Calculated properties

1. Cs1 N1 O3(112̄1) slab (P3₁): r²SCAN+rVV10 surface energy 0.32 J/m²